DFT results

- alpha-N (space group Pa-3), at 3 GPa: r2SCAN+D3(BJ) volume per atom 15 Å³/atom
- ZnSnBi2 (space group I-42d), +1.5% uniaxial strain along [001], other dimensions held: PET-OMat-S (machine-learned potential) E_strained − E_unstrained 1.344 meV/atom, σ (uniaxial, tension positive) 0.756 GPa